With r2SCAN meta-GGA, we obtain for Pt [Fm-3m] (in shear on (111) along [11-2], other stresses relaxed) (remark: a lower, probably false magnetic state was set aside; run without spin, though a magnetic state lies lower at the highest stress) a Pt–Pt distance for the most elongated Pt–Pt neighbor pair under 0% shear strain of 2.786 angstrom, a Pt–Pt distance for the most elongated Pt–Pt neighbor pair under 1.4% shear strain of 2.805 angstrom, a Pt–Pt distance for the most elongated Pt–Pt neighbor pair under 2.4% shear strain of 2.822 angstrom, a Pt–Pt distance for the most elongated Pt–Pt neighbor pair under 3% shear strain of 2.831 angstrom, a Pt–Pt distance for the most elongated Pt–Pt neighbor pair under 3.5% shear strain of 2.840 angstrom and a Pt–Pt distance for the most elongated Pt–Pt neighbor pair under 4.4% shear strain of 2.855 angstrom.